PBEsol run on WS2 (#194), (0001) biaxial strain, ε = +1.5% finished: theoretical smallest direct gap = 1.620 eV [lab value: unstrained WS2 (P63/mmc): smallest direct gap 2.0 eV (300 K, A exciton transition energy, exciton binding not added)]
PBE run on CaCNi3 (Pm-3m) (remark: without LO-TO splitting) finished: highest zone-center phonon = 480 cm-1
MACE-MPA-0 (machine-learned potential) run on GeSb2Se2Te2 (#166) finished: volume = 27.4 Å³/atom
PBE run on GaAl2P2As (#44) finished: shear modulus (Hill average) = 45.43 GPa, Young's modulus (Hill average) = 113.5 GPa, Poisson's ratio (Hill average) = 0.249, Vickers hardness (empirical estimate) = 6.859 GPa, longitudinal speed of sound in a polycrystal = 6.402 km/s